Computed values

We ran r2SCAN on tetragonal Ag₄SbTe in P4/mmm and found that its wavelength of the reflectance dip is 520 nm and its reflectance at the local minimum of the reflection spectrum is 36 %.

When tetragonal LaZrCu₂ in P4/mmm is calculated with r2SCAN, the wavelength of the reflectance dip is 440 nm and the reflectance at the local minimum of the reflection spectrum is 42 %.